compound; system; theory; Bader charge of the Ni atom [e]; outward displacement of the Ni atom [Å]; length of the Ni atom's shortest bond to the surface [Å]; number of the Ni atom's remaining bonds to the surface
NiCl2(10-14); top Ni atom (originally bonded to 5 Cl) carrying 1 Br (the surface has 1 Cl fewer), 1.44 nm² cell; r2SCAN+rVV10; 1.08; 0.02; 2.30; 4